Computed values

WPtS4 in P2/m, no. 10 (under 1 GPa) was studied in r²SCAN+rVV10, where its longest distance from W to its first shell of neighbours equals 2.424 Å and its change in volume equals -2.502 %.
Within DFT-r2SCAN, WTiO4 in Pmmm, no. 47 (under biaxial strain of +1.5% in the (100) plane) is found to have a longest distance from W to its first shell of neighbours of 2.043 Å and a strain normal to the (100) plane of -1.316 %.
Within PBE+D3(BJ), WMoS3Se in Cm, no. 8 (under biaxial strain of -3% in the (100) plane) is found to have a longest distance from W to its first shell of neighbours of 2.514 Å and a strain normal to the (100) plane of 1.082 %.
Within DFT-PBE, Pb6W2O10Br3Cl in Amm2, no. 38 (+2% axial strain in the [001] direction) is found to have a longest distance from W to its first shell of neighbours of 1.939 Å and a mean transverse strain of -0.458 %.
Within DFT-PBE, ZrW2TiSi4 in Pm, no. 6 (under biaxial strain of -1.5% in the (001) plane) is found to have a longest distance from W to its first shell of neighbours of 2.701 Å and a strain normal to the (001) plane of 1.627 %.
W3O8 in Cmmm (-0.75% biaxial strain in the (001) plane) was studied in DFT-PBE, where its longest distance from W to its first shell of neighbours equals 2.121 Å and its strain normal to the (001) plane equals 0.077 %.
Within DFT-PBEsol, WRu4Ir in Amm2 is found to have a longest distance from W to its first shell of neighbours of 2.767 Å.
ordered W0.6Mo0.4Si2 in C2/m, no. 12 (+1% axial strain in the [010] direction) was studied in DFT-PBEsol, where its longest distance from W to its first shell of neighbours equals 2.616 Å and its mean transverse strain equals -0.192 %.
Within PBE+D3(BJ), W2MoReTe8 in Pm, no. 6 (+1.6% axial strain in the [100] direction) is found to have a longest distance from W to its first shell of neighbours of 2.871 Å and a mean transverse strain of -0.514 %.
TiW4 in Fmmm, no. 69 (under biaxial strain of +0.8% in the (001) plane) was studied in DFT-PBEsol, where its longest distance from W to its first shell of neighbours equals 2.758 Å and its strain normal to the (001) plane equals -0.681 %.
Within DFT-PBE, zinc tungstate in P2/c, no. 13 (under biaxial strain of +1% in the (001) plane) is found to have a longest distance from W to its first shell of neighbours of 2.161 Å and a strain normal to the (001) plane of -0.779 %.
ordered W0.5Mo1.5N in Imm2, no. 44 (under biaxial strain of +1.5% in the (001) plane) was studied in DFT-PBEsol, where its longest distance from W to its first shell of neighbours equals 2.130 Å and its strain normal to the (001) plane equals -2.412 %.
Within DFT-PBE, WHfO4 in Cmmm, no. 65 is found to have a longest distance from W to its first shell of neighbours of 2.071 Å.
Within DFT-PBEsol, monoclinic tungsten(VI) oxide in P21/c, no. 14 (-2% axial strain in the [010] direction) is found to have a longest distance from W to its first shell of neighbours of 2.111 Å and a mean transverse strain of -0.209 %.
Nb2W3 in Fmmm (+3% biaxial strain in the (001) plane) was studied in DFT-PBEsol, where its longest distance from W to its first shell of neighbours equals 3.286 Å and its strain normal to the (001) plane equals -2.918 %.
WMo2ReS8 in Pmm2, no. 25 was studied in rev-vdW-DF2, where its longest distance from W to its first shell of neighbours equals 2.413 Å.
ordered WGe0.5Si1.5 in Amm2, no. 38 (under biaxial strain of +0.8% in the (001) plane) was studied in DFT-PBEsol, where its longest distance from W to its first shell of neighbours equals 2.689 Å and its strain normal to the (001) plane equals -0.307 %.
Within r²SCAN+D3(BJ), WMoS2Te2 in Cm, no. 8 (under biaxial strain of +0.75% in the (100) plane) is found to have a longest distance from W to its first shell of neighbours of 2.389 Å and a strain normal to the (100) plane of -0.520 %.
ordered W0.125Mo0.875 in P2/m, no. 10 (under biaxial strain of +1.2% in the (100) plane) was studied in DFT (LDA), where its longest distance from W to its first shell of neighbours equals 2.735 Å and its strain normal to the (100) plane equals -1.199 %.
Within DFT-r2SCAN, TiWO5 in Pmn21, no. 31 is found to have a longest distance from W to its first shell of neighbours of 2.109 Å.
ordered W0.5Mo0.5Te2 in C2/m, no. 12 (+0.75% axial strain in the [010] direction) was studied in rev-vdW-DF2, where its longest distance from W to its first shell of neighbours equals 2.740 Å and its mean transverse strain equals -0.151 %.
Zn6MoWN8 in Pm, no. 6 (under biaxial strain of +0.5% in the (010) plane) was studied in DFT-r2SCAN, where its longest distance from W to its first shell of neighbours equals 1.885 Å and its strain normal to the (010) plane equals -0.471 %.
TiW6 in Fmmm, no. 69 was studied in DFT-PBEsol, where its longest distance from W to its first shell of neighbours equals 2.736 Å.
Ta2WGe6 in C222, no. 21 (-3% axial strain in the [100] direction) was studied in DFT-PBE, where its longest distance from W to its first shell of neighbours equals 2.932 Å and its mean transverse strain equals 0.633 %.